UWB4 (space group Cmmm)
functional: HSE03
density of states within about 0.4 eV of the Fermi level: 0.289 states/eV per atom
spin polarisation near the Fermi level: -5.30 %

ordered W0.25Mo0.75S0.5Te1.5 (space group Pm), Nb incorporated on the Mo sublattice (site 3 of 3), 1 in 6
functional: optB88-vdW
density of states within about 0.4 eV of the Fermi level: 0.331 states/eV per atom